First-principles data

r2SCAN meta-GGA predicts that Mg-doped Σ13 (31-40)[0001] symmetric tilt grain boundary in hcp Ru (one solute atom per 0.83 nm²) (remark: this method missed its lab check) has a solute segregation energy to the lowest-energy site from a substitutional site in bulk Ru (negative if bound) of -1.30 eV.
HSE06 hybrid DFT predicts that the W(Hf)–V(Hf) center in m-HfO2 (net spin 1 μB at charge -1 and 0 μB at charge -2) (remark: one charge is never the lowest (negative U); from an extrapolated curve; such barriers missed their lab check, and real ones can be far lower) has an activation barrier for capture of an electron at charge -1, Marcus model of 1.23 eV.
harmonic transition-state theory on RPBE//rev-vdW-DF2 predicts that the reaction SiH3Cl* → SiH3* + Cl* on Si-terminated TaSi2(10-12) precovered with 3.9 N(CH3)2 per nm² (1.53 nm² cell) (remark: a pose with a barely broken bond is lower; an adsorbed state may be short-lived; the layer rearranges into a higher form than its reference, and a lower one may exist; the reactant is unbound in this method, so this means little) has a log10 k_fwd (s⁻¹) at 200 °C of -10.2, a log10 k_fwd (s⁻¹) at 300 °C of -6.6 and a log10 k_fwd (s⁻¹) at 400 °C of -4.0.
PBEsol on r2SCAN+rVV10 geometries predicts that rock-salt CaO with 4 Be for Ca in 16 formula units (one quasi-random cell, stress-free, space group P1, pseudocubic axes a ≤ b ≤ c) (remark: not checked against measurements) has an average Born effective charge of O along the a axis of -2.16 e, a mean Born charge of oxygen in the b direction of -2.18 e and an average dynamical effective charge of oxygen in the c direction of -2.11 e.
HSE06 on r2SCAN geometries gives an H atom (of a hydroxyl; nearest O at 0.966 and 2.37 Å; its O has Zn at 1.94 Å (which has 5 O), Zn at 1.97 Å (5 O)) at interstitial H (charge -1; as a hydroxyl; nearest metals Zn at 2.3 Å, Zn at 2.4 Å, Ga at 2.7 Å, Zn at 2.9 Å and Ga at 3.0 Å) in amorphous phase of In-Ga-Zn-O with 2:1:3 cation stoichiometry (remark: such values missed their lab check, which had only other elements; a learned potential made the glass; it may ionize in a larger cell; metals trap two of the electrons, and in HSE06 such forms are almost never as stable as charge +1) a ²H quadrupole coupling C_Q (eQV_zz/h) of 0.307 MHz and an asymmetry parameter η of the electric field gradient tensor of 0.04.
r2SCAN ΔSCF on r2SCAN+rVV10 geometries predicts that an N atom (in C7H12NOZr; bonded to 2 C and Zr, and to Zr of the surface) of the adsorbed product of the step O-Zr(C5H5)(NMe2)2* + H2O → O-Zr(C5H5)(NMe2)(OH)* + HNMe2 (earlier: ZrCp(NMe2)3 binds at O-H and loses NMe2 as HNMe2) on hydroxylated monoclinic ZrO2(-111), with 4.5 bridging OH per nm² (coverage 0.75 per nm²) (remark: not checked against measurements; the product may have lower forms) has a N 1s core-level shift (CLS) vs. gas-phase CpZr(NMe2)3 N bonded to 2 C and Zr, mean of 3 alike atoms of -0.14 eV, an initial-state part of the N 1s shift (relative to N bonded to 2 C and Zr in gaseous ZrCp(NMe2)3, a mean over 3 such atoms) of 0.85 eV and a final-state (screening) part of the N 1s shift (relative to N bonded to 2 C and Zr in gaseous ZrCp(NMe2)3, a mean over 3 such atoms) of -0.99 eV.
optB86b-vdW on r2SCAN geometries gives Mn(V) in V2N (space group P-31m) a local magnetic moment on Mn of 1.68 μ_B.
r2SCAN with semicore states predicts that an O atom (bonded to 3 Ga at 1.82 to 1.90 Å) in amorphous gallium-zinc oxide (5:1 Ga:Zn) (defect-free, quenched sample 6) (remark: such values missed their lab check; a learned potential made the glass) has a nuclear quadrupole coupling constant C_Q of ¹⁷O of 5.11 MHz.
PBEsol on HSE06 geometries gives a vanadium-on-La substitution in A-La2O3 (charge 0, spin 1, about C3v symmetry, nucleus: O with 1 V at 1.91 Å and 3 La at 2.51 to 2.57 Å, 1.91 Å from the atom with the most spin, mean of 3 alike) a Fermi contact hyperfine coupling a_iso of ¹⁷O of 3.23 MHz, a uniaxial hyperfine constant b of the oxygen-17 nucleus (A∥ = a + 2b) of -3.28 MHz, a CQ(¹⁷O) of 1.13 MHz and a spin-up minus spin-down electron count in the atom's Voronoi cell of 0.023 electrons.
HSE06-D3(BJ)//r2SCAN+rVV10 with a ωB97M-V cluster correction gives the etch step (*Ge)2(*GeH)GeF + H2O(g) → (*Ge)2GeF(OH) + *GeH2 (H2O breaking the Ge-Ge dimer bond) on Ge(100)-(2×1):H with one H per dimer atom (1.28 nm² cell) (remark: not checked against measurements) an E_ads of the reactant (negative if bound) of -0.42 eV.
r2SCAN meta-GGA predicts that Co(Si) in sinoite (Si2N2O) (net spin 5 μB at charge 0 and 4 μB at charge -1) (remark: such values missed their lab check) has a Franck–Condon relaxation energy in charge state 0 after a vertical transition from charge state -1 of 0.61 eV, a Huang-Rhys parameter for charge state 0, from the relaxed geometry of charge state -1 of 9.5, an effective vibrational quantum ħΩ at charge 0 along the generalized coordinate Q between charge states 0 and -1 of 48 meV, a Franck–Condon relaxation energy in charge state -1 after a vertical transition from charge state 0 of 0.63 eV, a Huang-Rhys parameter for charge state -1, from the relaxed geometry of charge state 0 of 9.7 and an effective vibrational quantum ħΩ at charge -1 along the generalized coordinate Q between charge states 0 and -1 of 49 meV.
r2SCAN+rVV10 gives the band of the Si-O stretch of OH bonded to Si (mixed with the motion of the slab's own bonds; one mode per cell) at the reacting site before the step O-HfCl3* + H2 → O-HfHCl2* + HCl (earlier: HfCl4 binds at O-H and loses Cl as HCl) on α-cristobalite SiO2(101) with a single-silanol density of 4.9 nm⁻² (1.6 nm² cell) (remark: not checked against measurements) an out-of-plane IR intensity per cell of 23 km/mol.
r2SCAN ΔSCF on HSE06 geometries gives a Si atom (bonded to 1 Cl at 2.08 Å, 2 Ge at 2.34 Å and 1 Si at 2.46 Å; bonded to the added Cl; 0.8 Å into the Si0.75Ge0.25 from the Si0.75Ge0.25/SiO2 interface at the channel's lower face) at a Si dangling bond (backed by two Ge and one Si) with added Cl (charge 0; 0.1 Å into the Si0.75Ge0.25 from the Si0.75Ge0.25/SiO2 interface at the channel's lower face) in a stack of HfO2/SiO2 on Si0.75Ge0.25(001) pseudomorphically strained to Si (remark: atoms' shifts narrowly missed their lab check; one small model of the interface; the alloy is an ordered stand-in; the frozen core made Si's shifts 12% too large in test molecules) a change in the same atom's Si 2p binding energy on introducing the defect of 0.74 eV.
DD-r2SCAN gives V(Si) in zircon-type ZrSiO4 (net spin 1 μB at charge -3 and 0 μB at charge -4) (remark: one charge is never the lowest (negative U)) a mass-weighted atomic displacement between the relaxed -3 and -4 charge states of 3.24 amu^½ Å and a largest atom displacement on changing charge state, -3/-4 of 0.23 Å.
ωB97M-V//ωB97X-D3(BJ) gives the silyl-transfer reaction HfF4 + SiHCl3 → Hf(SiCl3)F3 + HF in the gas phase a ratio of the Eckart tunneling-corrected to the uncorrected rate constant for the highest TS at 100 °C of 1, a ratio of the Eckart tunneling-corrected to the uncorrected rate constant for the highest TS at 200 °C of 1, a ratio of the Eckart tunneling-corrected to the uncorrected rate constant for the highest TS at 300 °C of 1 and a ratio of the Eckart tunneling-corrected to the uncorrected rate constant for the highest TS at 400 °C of 1.
rev-vdW-DF2 gives the reaction Ni(CH2CHCH2)(Cp)* → Ni(Cp)* + CH2CHCH2* on Al-terminated NiAl(100) (remark: this method puts whole depositions too far uphill) a reaction energy at infinite separation of the adsorbed species of -1.28 eV.